10H-SiC (space group P3m1), +1% axial strain in the [0001] direction; PBE+D3(BJ); calculated band gap 2.0 eV [measured: unstrained SiC (phase not stated): band gap = 3.26 eV]
TiVSi$_{2}$ (space group Pmm2); PBE; formation energy -0.4 eV/atom
CdZnS$_{2}$ (space group P3m1), -3.6% [0001] uniaxial strain, lateral dimensions fixed; HSE06@PBE; calculated smallest direct gap 2.639 eV
Zn$_{8}$Se$_{7}$Te (space group R3m), -1.5% axial strain in the [0001] direction; PBEsol; mean transverse strain 0.380 %
Ga2O3 (space group R3m), on the lattice of Al2O3; PBEsol; calculated band gap 3.1 eV [measured: unstrained Ga2O3 (C2/m): band gap = 4.9 eV (bulk)]
rock-salt InN (space group Fm-3m); AM05; bulk modulus 174 GPa [measured: bulk modulus = 163 GPa (rock-salt, high-pressure phase, zero-pressure value, energy-dispersive XRD)]
wurtzite AlN (space group P6$_{3}$mc), (0001) biaxial strain, ε = +1.5%; GW (G₀W₀@PBEsol); calculated band gap 5.5 eV [measured: unstrained AlN (adamantine, P63mc): band gap = 6.2 eV (300 K)]
CuBr (space group P6$_{3}$/mmc); r2SCAN; calculated band gap 0.9 eV [measured: CuBr (F-43m): band gap = 3.08 eV]
TlVC2 (space group R3m); PET-MAD-S 1.6 (machine-learned potential); volume 15 Å³/atom
wurtzite SiGe (space group P63mc), -4.5% uniaxial strain along [11-20], other dimensions held; PET-OMAD-S (machine-learned potential); energy relative to the unstrained cell 21.08 meV/atom; uniaxial stress, positive in tension -7.282 GPa
ferroelectric LiTaO3 (space group R3c), -1% biaxial strain in the (0001) plane; PBE (remark: doubtful); hole mass (harmonic mean over directions) 1.803 m_e
In$_{3}$GaO$_{6}$ (space group R3), (0001) biaxial strain, ε = -0.75%; PET-OMat-S (machine-learned potential); volume 12 Å³/atom
MgCu$_{3}$O$_{4}$ (space group Amm2); PET-OMat-S (machine-learned potential); lowest optical phonon at the zone centre (negative if imaginary) 42.42 cm⁻¹
InGa$_{3}$Se$_{4}$ (space group P3m1); PET-MAD-S 1.6+D3(BJ) (machine-learned potential); elastic constant C44 9.40 GPa
LiLaRu2O6 (space group P4/mmm), at 10 GPa; PET-OMat-S (machine-learned potential); volume 11 Å³/atom
HfTi$_{3}$O$_{8}$ (space group P2/m), (001) biaxial strain, ε = -0.5%; SevenNet-0 (machine-learned potential); volume 11 Å³/atom
SnMgO$_{2}$, two-dimensional crystal; PBE; lattice constant a 4.504 Å; lattice constant b 5.041 Å; mean distance to the nearest neighbour 2.024 Å; height between the outermost atoms 6.761 Å
FeCo$_{3}$Se$_{8}$ (space group R$\bar{3}$); PBE+U; magnetic moment 0.4 μB/atom
Mo$_{3}$CrN$_{4}$ (space group P$\bar{3}$m1), -1.6% axial strain in the [1$\bar{1}$00] direction; PBEsol; volume 9 Å³/atom
Pb$_{2}$BiTaS$_{6}$ (space group C2/m); PBE; volume 25 Å³/atom
SnSi$_{4}$Ge$_{5}$ (space group I$\bar{4}$m2), (001) biaxial strain, ε = -3.6%; PBE; energy relative to the unstrained cell 26.08 meV/atom; mean in-plane stress, positive in tension -5.234 GPa
In8P7As (space group Fmm2); PET-OMAD-S (machine-learned potential); elastic Debye temperature 283.2 K
CuSbF$_{4}$ (space group Cmmm); LDA (remark: doubtful; without LO-TO splitting); highest zone-center phonon 419 cm-1
ScAl$_{3}$O$_{6}$ (space group R3); GW (G₀W₀@PBE); calculated smallest direct gap 7.959 eV